CuAsO4 [I41md], (1 0 0) surface, 9.5 Å thick film | TM (remark: doubtful: it includes the strain energy of another functional's geometry) | surface energy σ 0.6 J/m^2
Y3ZnGa3Ge2 [P-62m], (10-10) surface, 18.3 Å thick film | r2SCAN meta-GGA | surface energy σ 1.0 J/m^2